Task: estimate the DFT-LDA result for MgZrO3 (space group R-3).
Answer: calculated largest spacing between adjacent energy levels near the Fermi level 4.467 eV and calculated ε(lowest unoccupied) − ε(highest occupied) 4.467 eV